Task: estimate the HISS result for CaYIr4 (F-43m, cubic).
Answer: density of states within about 0.2 eV of the Fermi energy 0.642 states/eV per atom

Q: What does rVV10 give for Hf3Te2 (I4/mmm) (+1.5% uniaxial strain along [100])?
A: The density of states within about 0.2 eV of the Fermi energy is 0.555 states/eV per atom, the strain energy per atom is 1.499 meV atom⁻¹ and the uniaxial stress σ (positive in tension) is 1.269 GPa.

Q: What does LDA give for Ta4CN3 (P2/m, monoclinic)?
A: The density of states within about 0.2 eV of the Fermi energy is 0.301 states/eV per atom.

Q: What does HSE06 give for Mo (molybdenum) (biaxial ε_∥ = +0.8%, (110) plane)?
A: The density of states within about 0.2 eV of the Fermi energy is 0.446 states/eV per atom and the Fermi velocity averaged over the Fermi surface is 9.547 10⁵ m/s.

Q: What does r2SCAN+rVV10 give for LaHf2Ni (P4/mmm)?
A: The density of states within about 0.2 eV of the Fermi energy is 1.072 states/eV per atom.

Q: What does AM05 give for T′-lanthanum cuprate (I4/mmm, tetragonal) (biaxial ε_∥ = +1%, (110) plane)?
A: The density of states within about 0.2 eV of the Fermi energy is 0.146 states/eV per atom.

Task: estimate the r2SCAN result for W2Nb (Cmmm, orthorhombic).
Answer: density of states within about 0.2 eV of the Fermi energy 0.417 states/eV per atom, direction-averaged Drude plasma frequency 7.325 eV and direction-averaged resistivity scaling figure of merit (ρ_0λ) 8.626 10⁻¹⁶ Ω m²

Task: estimate the HSE06 result for TiPd2Sn (P4/mmm, tetragonal).
Answer: density of states within about 0.2 eV of the Fermi energy 0.299 states/eV per atom and Fermi velocity averaged over the Fermi surface 5.956 10⁵ m/s

Task: estimate the TASK result for CrGa2O4 (P-3m1, trigonal).
Answer: density of states within about 0.2 eV of the Fermi energy 0.312 states/eV per atom, DOS spin polarization near E_F 80.03 % and largest single-site spin moment (m_max) 3.576 μB

Task: estimate the r2SCAN+rVV10 result for Cr6AlGe (Pm-3, cubic).
Answer: density of states within about 0.2 eV of the Fermi energy 0.707 states/eV per atom

Task: estimate the SG4 result for CaYCuGa (F-43m, cubic).
Answer: density of states within about 0.2 eV of the Fermi energy 0.585 states/eV per atom, Fermi velocity averaged over the Fermi surface 4.765 10⁵ m/s, direction-averaged Drude plasma frequency 4.607 eV and direction-averaged resistivity scaling figure of merit (ρ_0λ) 12.56 10⁻¹⁶ Ω m²

Task: estimate the r2SCAN result for ScAg (Cmcm, orthorhombic).
Answer: density of states within about 0.2 eV of the Fermi energy 0.720 states/eV per atom, Fermi velocity averaged over the Fermi surface 2.792 10⁵ m/s, direction-averaged Drude plasma frequency 3.032 eV and direction-averaged resistivity scaling figure of merit (ρ_0λ) 19.20 10⁻¹⁶ Ω m²

Q: What does HSEsol give for alpha-VIr (Cmmm, orthorhombic) (-0.5% uniaxial strain parallel to [100])?
A: The density of states within about 0.2 eV of the Fermi energy is 0.151 states/eV per atom, the Fermi velocity averaged over the Fermi surface is 5.430 10⁵ m/s, the strain energy per atom is 0.462 meV atom⁻¹ and the uniaxial stress σ (positive in tension) is -2.319 GPa.

Task: estimate the WC result for Ba2Pb2As2O (I4/mmm, tetragonal).
Answer: density of states within about 0.2 eV of the Fermi energy 0.142 states/eV per atom

Task: estimate the r2SCAN+rVV10 result for Zr2PdN (R-3m, rhombohedral) (in the Ti2PdN lattice).
Answer: density of states within about 0.2 eV of the Fermi energy 0.496 states/eV per atom and Fermi velocity averaged over the Fermi surface 4.214 10⁵ m/s

Q: What does r2SCAN give for V4CrNi (P4/mmm, tetragonal)?
A: The density of states within about 0.2 eV of the Fermi energy is 1.187 states/eV per atom.

Q: What does PBEsol give for W3Ge5As (C2)?
A: The density of states within about 0.2 eV of the Fermi energy is 0.330 states/eV per atom, the Voigt–Reuss–Hill shear modulus is 85.04 GPa, the Hill-averaged Young's modulus is 221.3 GPa, the ν (Hill average) is 0.301, the longitudinal acoustic velocity (polycrystalline average) is 4.974 km s⁻¹ and the isotropic aggregate V_S is 2.653 km s⁻¹.

Task: estimate the HSE06 result for V2CuGa (Pmmm, orthorhombic).
Answer: density of states within about 0.2 eV of the Fermi energy 0.561 states/eV per atom and Fermi velocity averaged over the Fermi surface 3.789 10⁵ m/s

Q: What does rSCAN give for Zr2VZn (P4/mmm, tetragonal) (in the Ti2VZn lattice)?
A: The density of states within about 0.2 eV of the Fermi energy is 1.007 states/eV per atom and the Fermi velocity averaged over the Fermi surface is 3.412 10⁵ m/s.

Task: estimate the optB86b-vdW result for Nb3S2 (I4/mmm, tetragonal).
Answer: density of states within about 0.2 eV of the Fermi energy 0.483 states/eV per atom

Task: estimate the TASK result for MoP2 (molybdenum diphosphide) (C2/m, monoclinic) (biaxial ε_∥ = -3%, (001) plane) (remark: doubtful: the average over energy may be far from the value at the Fermi level itself, and can even change the other way).
Answer: density of states within about 0.2 eV of the Fermi energy 0.162 states/eV per atom

Q: What does HSE06 give for BaCuGe3 (I4mm, tetragonal)?
A: The density of states within about 0.2 eV of the Fermi energy is 0.169 states/eV per atom.

Task: estimate the HSE06 result for Cu2In (Cmcm) (+1.5% biaxial strain in the (001) plane, other dimensions held).
Answer: density of states within about 0.2 eV of the Fermi energy 0.230 states/eV per atom, strain energy per atom 3.412 meV atom⁻¹ and average in-plane normal stress (+ tensile, − compressive) 2.234 GPa

Q: What does PBEsol give for ZrIr2Li (P4/mmm, tetragonal) (in the ZrIr2Zn lattice)?
A: The density of states within about 0.2 eV of the Fermi energy is 0.588 states/eV per atom, the direction-averaged Drude plasma frequency is 5.225 eV, the in-plane Drude plasma frequency is 5.861 eV, the intraband plasma energy for polarisation parallel to the c axis is 3.634 eV, the direction-averaged resistivity scaling figure of merit (ρ_0λ) is 10.50 10⁻¹⁶ Ω m² and the ρ_0λ within the basal plane is 8.334 10⁻¹⁶ Ω m².